DFT results

crystal, case, functional, maximum Zr–OH₂ Wiberg bond index
aqueous [Zr(C7H3NO4)(OH)2(H2O)2], "pentagonal bipyramidal, singlet, ligand bound by 2 carboxyl O and 1 ring N; ligand, in any protonation state: dipicolinate", ωB97M-V/SMD//B3LYP-D4 with no outer waters, 0.33